Compound, Space group, System, Functional, Result
CoZr2, "I4/mcm, no. 140", "neutral missing Co atom, Co-rich conditions", r2SCAN meta-GGA, formation energy before geometry optimization 1.79 eV; total magnetic moment change ΔM 1.6 μ_B
C4H4O2N2, P-1, "neutral H vacancy, site 2i at 0.47 0.54 0.75, H-rich", r2SCAN+rVV10, formation energy before geometry optimization 2.79 eV; total magnetic moment change ΔM 1 μ_B
CuP2O6, "C2/c, no. 15", "neutral missing P atom, 8f position, fractional coordinates 0.19, 0.01, 0.2, phosphorus-rich environment", r2SCAN meta-GGA, formation energy before geometry optimization 14.50 eV; total magnetic moment change ΔM 3 μ_B
NdRh2P2, P4/nmm, "neutral Rh vacancy, site 2a at 0.75 0.25 0, Rh-rich", r2SCAN meta-GGA, formation energy before geometry optimization 1.86 eV; change in total magnetic moment excluding 4f moments 0.0 μ_B